formula  case  functional  remark  result
amorphous In-Zn-O with In:Zn = 2:1  O atom (bonded to 4 In; 3.89 Å from the defect) at an O vacancy holding one H (charge +1; as H on metal; the missing O was bonded to 4 In; nearest metals In at 2.1 Å, In at 2.2 Å, In at 2.4 Å, In at 2.8 Å and Zn at 3.7 Å)  r²SCAN  such values missed their lab check; a learned potential made the glass; the structure isn't a minimum in HSE06  ¹⁷O QCC (C_Q) 3.04 MHz; quadrupole asymmetry parameter η 0.37
amorphous mixed oxide of indium, gallium and zinc in the atomic proportions 3:1:1  O atom (bonded to 3 In and 1 Zn; 2.59 Å from the defect) at an O vacancy holding one H (charge -1; as H on metal; the missing O was bonded to 2 In, 1 Ga and 1 Zn; nearest metals Zn at 2.0 Å, Ga at 2.1 Å, In at 2.3 Å, In at 2.5 Å and In at 3.2 Å)  LAK on r²SCAN geometries  such values missed their lab check; a learned potential made the glass; it may ionize in a larger cell; metals trap two of the electrons, and in HSE06 such forms are almost never as stable as charge +1  ¹⁷O QCC (C_Q) 2.01 MHz